Simulation summary

Crystal & Space group & Case & Method & Result \\
\hline
ordered ScP$_{0.5}$As$_{0.5}$ & R$\bar{3}$m, rhombohedral & (11$\bar{2}$0) facet, 9.4-Å-thick slab & SCAN+rVV10 & N(E) within ~0.2 eV of E$_{F}$ 0.293 states/eV per atom \\
Fe2PtPd & P4/mmm & (110) surface, 9.5 Å film & GAM & N(E) within ~0.2 eV of E$_{F}$ 0.826 states/eV per atom; spin polarization near the Fermi level -68.76 %; largest local magnetic moment (spin contribution) 3.252 μB \\